Calculations on a bilayer of H-WSTe (S-W-Te from the bottom) in AbA BaB stacking (sites lettered from the bottom, anions in capitals) with HSE06 on r2SCAN+rVV10 geometries (remark: not checked against measurements) yield a theoretical band gap of 0.30 eV. Calculations on polar orthorhombic (Pca21) Hf0.5Zr0.5O2 with Eu on 6.25% of the cation sites and compensating vacancies on 1.56% of the O sites (stress-free, one quasi-random Hf15Zr15Eu2O63 cell, uniform polarization reversal with oxygen crossing the cation planes, through Pbcm) with HSE06 on r2SCAN+rVV10 geometries (remark: 4f levels left out) yield a theoretical band gap (at the transition state) of 4.91 eV. Calculations on Al,Ta-codoped polar orthorhombic Hf₀.₅Zr₀.₅O₂ (Pca2₁) with 6.25% Al and 6.25% Ta on the cation sites (film constrained in plane to the (001) net of the polar phase, biaxially strained by -2%, own lowest-energy orientation, alloy modeled by one Hf₁₄Zr₁₄Al₂Ta₂O₆₄ SQS) with HSE06 on r2SCAN+rVV10 geometries (remark: not checked against measurements) yield a theoretical band gap (counting any defect levels) of 5.33 eV. With optB86b-vdW, we obtain for a bilayer of SnSSe (S-Sn-Se from the bottom) on GaSe in AbbA BaC stacking (sites lettered from the bottom, anions in capitals, strained to a common lattice) (remark: not checked against measurements) a theoretical band gap of 0.39 eV. Calculations on perovskite SrTiO3 with 1 Ba for Sr and 1 Hf for Ti in 8 formula units (one quasi-random cell, stress-free, space group R3) with HSE06 on r2SCAN+rVV10 geometries (remark: not checked against measurements) yield a theoretical band gap of 3.75 eV. Calculations on gallium and vanadium co-doped HfO₂, antipolar orthorhombic phase (Pbca), at 9.38% and 9.38% of cation sites, respectively (zero pressure, one Hf₂₆Ga₃V₃O₆₄ SQS) with LDA (remark: not checked against measurements) yield a theoretical band gap (counting any defect levels) of 1.80 eV. Calculations on polar orthorhombic (Pca21) HfO2 with Gd on 6.25% of the cation sites and compensating vacancies on 1.56% of the O sites (clamped to the polar phase's (111) plane at +1% biaxial strain, in its own lowest orientation, one quasi-random Hf30Gd2O63 cell) with LDA (remark: not checked against measurements; 4f levels left out) yield a theoretical band gap (counting any defect levels) of 3.40 eV. Calculations on layered hexagonal (held flat) GaN with Ca on 18.8% of the cation sites and compensating vacancies on 6.25% of the N sites (stress-free, one quasi-random Ga39Ca9N45 cell) with HSE06 on r2SCAN+rVV10 geometries (remark: this method missed its lab check) yield a theoretical band gap (counting any defect levels) of 1.33 eV. Calculations on the polar Pca2₁ phase of ZrO₂ with 6.25 cat.% Ga and compensating vacancies on 1.56% of O sites (film constrained in plane to the (001) net of the polar phase, biaxially strained by -3%, own lowest-energy orientation, alloy modeled by one Zr₃₀Ga₂O₆₃ SQS) with r2SCAN (remark: not checked against measurements) yield a theoretical band gap (counting any defect levels) of 4.05 eV. Calculations on 2 Sc_Mg + 2 Li_Mg in 16-formula-unit rock-salt MgO (lowest in energy of the arrangements tried, relaxed to σij = 0, C2/m space group) with r2SCAN+rVV10 (remark: not checked against measurements) yield a theoretical band gap of 5.09 eV. With LDA, we obtain for polar orthorhombic (Pca21) Hf0.5Zr0.5O2 with Ga on 12.5% of the cation sites and compensating vacancies on 3.12% of the O sites (clamped to the polar phase's (001) plane at +2% biaxial strain, in its own lowest orientation, one quasi-random Hf14Zr14Ga4O62 cell) (remark: not checked against measurements) a theoretical band gap (counting any defect levels) of 3.79 eV. With HSE06 on r2SCAN+rVV10 geometries, we obtain for Mg,Ta-codoped polar orthorhombic Hf₀.₅Zr₀.₅O₂ (Pca2₁) with 3.12% Mg and 6.25% Ta on the cation sites (stress-free cell, one SQS of composition Zr₁₅Hf₁₄Ta₂MgO₆₄, uniform +P to -P reversal, polar ↔ spacer layers) (remark: another path to the same state is lower) a theoretical band gap (at the transition state) of 5.77 eV. Calculations on perovskite CaTiO₃ with 2 Ca replaced by Ba and 2 Ti by Hf in a supercell of 8 formula units (one SQS, cell shape and volume relaxed to zero stress, space group Cc) with PBEsol (remark: not checked against measurements) yield a theoretical band gap of 2.67 eV. With HSE06 on r2SCAN+rVV10 geometries, we obtain for ZrO₂:V,N (antipolar Pbca, V = 6.25% of cations, N = 3.12% of anions) (zero pressure, one Zr₃₀V₂O₆₂N₂ SQS) (remark: not checked against measurements) a theoretical band gap (counting any defect levels) of 3.84 eV. Calculations on ZrO₂:Zn,Mo (3.12 and 3.12 cat%, respectively) in the monoclinic P21/c phase (zero pressure, one Zr₃₀ZnMoO₆₄ SQS) with r2SCAN+rVV10 (remark: not checked against measurements) yield a theoretical band gap (counting any defect levels) of 2.00 eV. With HSE06 on r2SCAN+rVV10 geometries, we obtain for GaN (wurtzite), Be content 25% and Sn content 25% of cation sites (cell relaxed to zero stress, single Ga₂₄Be₁₂Sn₁₂N₄₈ SQS, lowest-energy polarization inversion path found with no imposed uniformity, 48 f.u.) a theoretical band gap (at the transition state) of 1.64 eV. With HSE06 on r2SCAN+rVV10 geometries, we obtain for AlN (wurtzite), Ca content 8.33% and Ti content 8.33% of cation sites (Al₄₀Ca₄Ti₄N₄₈ SQS (one configuration), (0001) film strained biaxially by -3%, homogeneous +P to -P or reverse switching through the layered hexagonal structure) a theoretical band gap (at the transition state) of 2.49 eV. With HSE06, we obtain for La-doped m-HfO₂ (P21/c, 6.25% cation substitution, 1.56% of O sites vacant for charge compensation, dopants filling successive cation planes normal to the polar-phase c axis) (Hf₃₀La₂O₆₃ supercell, cell shape and volume relaxed to zero stress) (remark: not checked against measurements) a theoretical band gap (counting any defect levels) of 5.14 eV. Calculations on Ge,Ti-codoped polar orthorhombic ZrO₂ (Pca2₁) with 3.12% Ge and 3.12% Ti on the cation sites (cell relaxed to zero stress, single Zr₃₀GeTiO₆₄ SQS, lowest-energy polarization inversion path found with no imposed uniformity, 32 f.u.) with HSE06 on r2SCAN+rVV10 geometries yield a theoretical band gap (at the transition state) of 4.99 eV. Calculations on rocksalt-structured ZnO with 8.33% of its cation sites taken by Na and 8.33% by Ga (zero pressure, one Zn₄₀Na₄Ga₄O₄₈ SQS) with HSE06 on r2SCAN+rVV10 geometries (remark: this method missed its lab check) yield a theoretical band gap (counting any defect levels) of 2.81 eV. Calculations on AlN (wurtzite), In content 8.33% and La content 8.33% of cation sites (fully relaxed, one Al₄₀In₄La₄N₄₈ SQS, uniform switching through the layered hexagonal (P6_3/mmc) structure) with HSE06 on r2SCAN+rVV10 geometries yield a theoretical band gap (at the transition state) of 3.23 eV. With HSE06 on r2SCAN+rVV10 geometries, we obtain for cation–anion codoped Pca2₁ ZrO₂ (Y on 6.25% of cation sites, Cl on 3.12% of anion sites) (zero pressure, one Zr₃₀Y₂O₆₂Cl₂ SQS) (remark: not checked against measurements) a theoretical band gap (counting any defect levels) of 5.39 eV. Calculations on Ge-doped antipolar orthorhombic Pbca Hf₀.₂₅Zr₀.₇₅O₂ with 3.12% of the cation sites occupied by Ge (zero pressure, one Zr₂₄Hf₇GeO₆₄ SQS) with HSE06 on r2SCAN+rVV10 geometries (remark: not checked against measurements) yield a theoretical band gap (counting any defect levels) of 5.10 eV. Calculations on zinc blende ZnO with S on 4.17% of the anion sites (stress-free, Zn48O46S2 cell) with r2SCAN+rVV10 (remark: the same calculation in HSE06 missed its lab check) yield a theoretical band gap (counting any defect levels) of 1.12 eV. Calculations on Hf₀.₅Zr₀.₅O₂:Ta,N (antipolar Pbca, Ta = 12.5% of cations, N = 6.25% of anions) (zero pressure, one Hf₁₄Zr₁₄Ta₄O₆₀N₄ SQS) with r2SCAN+rVV10 (remark: not checked against measurements) yield a theoretical band gap (counting any defect levels) of 3.27 eV. With HSE06 on r2SCAN+rVV10 geometries, we obtain for wurtzite AlN with Y on 8.33% of the cation sites ((0001) film at +2% biaxial strain, one quasi-random Al44Y4N48 cell, lowest unconstrained path found for polarization reversal in 48 formula units) a theoretical band gap (at the transition state) of 4.46 eV. Calculations on Sr,Nb-codoped polar orthorhombic HfO₂ (Pca2₁) with 3.12% Sr and 6.25% Nb on the cation sites (stress-free cell, one SQS of composition Hf₂₉Nb₂SrO₆₄, uniform +P to -P reversal, polar ↔ spacer layers) with HSE06 on r2SCAN+rVV10 geometries (remark: another path to the same state is lower) yield a theoretical band gap (at the transition state) of 5.03 eV.